Simulation summary

| compound | theory | remark | segregation energy from its most stable site in bulk Rh (negative if bound) [eV] |
|---|---|---|---|
| C diffusion along the Σ7 (321)[-111] symmetric tilt grain boundary in fcc Rh | RPBE | the same calculation in r2SCAN missed its lab check | -0.36 |